Ba6Ni5O15 (R32), temperature: 300
functional: HSE
remark: without scattering by spins
lattice thermal conductivity (LTC) along the highest-LTC direction, HSE06-BTE, 300 K: 2.75 W/(m·K)
isotopically pure mean κ_L at 300 K (HSE06, BTE): 2.15 W/(m·K)
κ_ph(300 K) along a from HSE06 Boltzmann transport calculations: 1.84 W/(m·K)
κ_L along b at 300 K (BTE, HSE06): 1.84 W/(m·K)
component of the lattice thermal conductivity tensor along c at 300 K (DFT-HSE06, BTE): 2.75 W/(m·K)

Ag2BaLaO4 (P4/mmm), (201) slab
functional: r²SCAN
E_surf: 0.7 J/m^2

K2Mg2O12S3 (P213)
functional: HSE
remark: without LO-TO splitting
top zone-centre optical mode: 1275 1/cm

CdP (Pbca)
functional: r2SCAN+rVV10
formation energy per atom: -0.1 eV atom⁻¹

AlAs3O12TiTl2 (P213)
functional: HSE
calculated band-gap energy: 4.4 eV

Bi3In4 (I-43d)
functional: r²SCAN
K_0: 46 GPa

Ge2HfLu4O12 (Cm)
functional: HSE
magnetic moment per atom: 0.0 μB/atom

Ba15O14 (Fmmm)
functional: r²SCAN
smallest principal value of ħω_p: 1.51 eV
ratio of the second-largest to the largest principal plasma energy: 0.59
solar absorptivity of a planar surface: 84 %
localized surface plasmon resonance quality factor −ε_1/ε_2 at 1550 nm: 1.93
R(1550 nm): 32 %
difference in reflectivity between polarization directions at a wavelength of 1550 nm: 81 points

ordered GeSe0.75S0.25 (R3m)
functional: r2SCAN+rVV10
elastic shear modulus: 22 GPa
modulus of elasticity in tension: 54 GPa

Fe7Mn6 (R-3m)
functional: r²SCAN
formation energy per atom: 0.0 eV atom⁻¹

Ag2GaInTe4 (I-4), temperature: 300
functional: Boltzmann equation in PET-MAD, on a structure that the potential relaxed and DFT didn't
wave-like tunneling fraction of κ_L at 300 K from the Boltzmann transport equation with a machine learning potential: 4.00 %
fractional four-phonon scattering rate Γ_4/Γ_tot of heat-carrying phonons at 300 K from the Boltzmann transport equation (BTE) using an ML interatomic potential: 22.0 %
Λ_50 at 300 K (phonon BTE, MLIP): 117.5 nm
lattice thermal conductivity along the a axis at 300 K from the Boltzmann transport equation with a machine learning interatomic potential: 2.06 W/(m·K)
lattice thermal conductivity κ_b at 300 K from BTE calculations with an ML potential: 2.06 W/(m·K)
c-axis lattice thermal conductivity at 300 K from the Boltzmann transport equation with a machine-learned potential: 1.89 W/(m·K)

HfO3Sr (Pnma)
functional: r²SCAN
ion-clamped dielectric constant (r²SCAN): 4.08